DFT results

W2CoNi intermetallic (I4/mmm) / r²SCAN (remark: doubtful) / volume: 13.1 Å³/atom
strontium calcium titanium oxide (SrCaTi2O6) (P4/mmm), 1:1 superlattice / HSE06+BSE / reflectance at 589 nm: 18.35 % / refractive index at 589 nm: 2.498
BaSr3In4As2P2 (I4mm), 1 + 1 superlattice / HSE06 / density of states within about 0.4 eV of the Fermi level: 0.197 states/eV per atom
tantalum titanium manganese boride (TaTiMn4B2) (C2/m), 2:2 superlattice / r²SCAN (remark: doubtful: it includes the strain energy of another functional's geometry) / formation energy: -0.31 eV/atom
Hf3Zr3MnInBi (P-6), 1 + 1 superlattice / PBEsol / volume: 20.9 Å³/atom
Mn2Pd4SiGe (Amm2), 1:1 superlattice / MACE-MPA-0 (machine-learned potential) / elastic Debye temperature: 301.5 K
Ba2CoGe (R3m) / vdW-DF2 / density of states within about 0.4 eV of the Fermi level: 1.173 states/eV per atom
LaCoSiP (P4/nmm) / HSE06 (remark: doubtful: the cells may be in different spin or electronic states, so their differences needn't come from the stated change) / magnetic moment: 0.13 μB/atom
Pd2AgHg intermetallic (P4/mmm) / HSE06 / density of states within about 0.4 eV of the Fermi level: 0.205 states/eV per atom
TaNbPt2Se6Te2 (P3m1), 2 + 2 superlattice / HSE06+D3(BJ) (remark: doubtful: it includes the strain energy of another functional's geometry) / formation energy: -0.52 eV/atom
LaRh2Si2N (I4/mmm) / AM05 (remark: doubtful: it includes the strain energy of another functional's geometry) / formation energy: -1.19 eV/atom
SrAlBi2 intermetallic (P4/mmm) / HSE06 / volume: 29.3 Å³/atom
Ir4GaSn2Pb intermetallic (P-6m2), 2:2 superlattice / r²SCAN / density of states within about 0.4 eV of the Fermi level: 0.442 states/eV per atom
VCoIrSi3 (R3m), 1 + 1 superlattice / mBEEF (remark: doubtful: it includes the strain energy of another functional's geometry) / formation energy: -0.43 eV/atom
FeNiZn4CdAg (Pmm2), 2:2 superlattice / PBEsol / density of states within about 0.4 eV of the Fermi level: 0.530 states/eV per atom / spin polarisation near the Fermi level: -26.90 % / largest spin moment on one atom: 2.359 μB
Tl2Ag2SeS (P4mm), 1:1 superlattice / PET-OMat-S (machine-learned potential) / bulk modulus: 24 GPa